Calculated properties

formula  system  method  remark  log10 of the equilibrium fractional coverage by the intact molecule, ignoring reactions (250 °C)
amorphous SiO2 surface with an OH density of 4.1 nm⁻²  bis(cyclopentadienyl)cobalt adsorbed, cell footprint 1.45 nm², gas pressure set to 10 Pa  transition-state theory on rev-vdW-DF2//r2SCAN+rVV10  not checked against measurements; one patch of a glass that a learned potential made; the slab has a lower form  -6.2